DFT results

| crystal | space group | case | theory | remark | work function [eV] |
|---|---|---|---|---|---|
| Pd2AuAg2In2 (1 0 0) | C2/m, #12 | 9.1 Å thick | r2SCAN+D3(BJ)-ATM | doubtful: the cells may differ in a second way, such as a distortion that only some of them made, so their differences needn't come from the stated change | 4.17 |
| MgLa2Co2 (0 1 0) | Immm, #71 | 8.6 Å thick | r2SCAN+rVV10 | - | 3.36 |
| RuPt2 (0 0 1) | I4/mmm, #139 | 17.5 Å thick | DFT-PBEsol | - | 5.58 |
| NaCl-type tin monoarsenide (1 1 0) | - | 4.0 Å thick | DFT-PBEsol | - | 4.96 |
| L21 MgNi2Sb (1 1 0) | - | 6.5 Å thick | DFT (r2SCAN) | - | 4.25 |
| MgLaCuZn (1 1 0) | F-43m, #216 | 7.3 Å thick | HISS | - | 3.10 |
| ScHfIr2 | P4/mmm | (110) surface, 4.4 Å film | optB88-vdW | - | 4.21 |
| Mg5Sn2 (0 1 0) | Ibam, #72 | 14.1 Å thick | DFT (r2SCAN) | - | 3.74 |
| Ti6Ga2C (1 1 1) | Fm-3m, #225 | 14.0 Å thick | DFT (r2SCAN) | doubtful | 4.16 |
| Sc3RhAl3Si2 (10-10) | P-62m, #189 | 11.4 Å thick | DFT (r2SCAN) | - | 3.42 |
| Pt2In3 | P-3m1 | (0001) surface, 16.6 Å film | DFT (LDA) | doubtful | 4.27 |
| Ti4VIr3 (1 0 0) | I4/mmm, #139 | 8.7 Å thick | DFT-PBEsol | - | 4.53 |
| HfPdNi | I4mm | (110) surface, 4.6 Å film | DFT (r2SCAN) | - | 4.10 |
| In2PSb | P21/m | (010) surface, 5.5 Å film | hybrid DFT (HSE06) | - | 4.57 |
| MnAlSi (1 1 0) | I4mm, #107 | 10.6 Å thick | optPBE-vdW | - | 4.52 |
| Sn4S5 (0 0 1) | I4/m, #87 | 5.5 Å thick | hybrid DFT (HSE06) | - | 4.72 |
| Ti4SiBi2 | - | (101)-oriented film, thickness ≈ 9 Å, indices referred to the ordered cell, Zr substituted for the outermost Ti | DFT (r2SCAN) | - | 3.45 |
| IrNiSe4 | C2/m | sheet, 1 layer | r2SCAN+rVV10 | - | 5.44 |
| RhPtGe2 (0 1 0) | Pmn2_1, #31 | 11.1 Å thick | hybrid DFT (HSE06) | - | 4.71 |
| La2AuZnSi2 (11-20) | P-6m2, #187 | 10.6 Å thick | hybrid DFT (HSE06) | - | 3.59 |
| La6GaSn2 | P-62m | (10-10) surface, 21.2 Å film | HSEsol | - | 2.59 |
| BaPt2Al2 (1 0 1) | I4/mmm, #139 | 8.0 Å thick | r2SCAN+D3(BJ)+SOC | - | 4.07 |
| Mg2Zr2Zn | - | (001)-oriented film, thickness ≈ 10 Å, indices referred to the ordered cell, Hg substituted for the outermost Mg | DFT-PBEsol | - | 4.05 |
| V3W6Cr2 | C2/m | (110) surface, 12.7 Å film | hybrid DFT (HSE06) | - | 4.70 |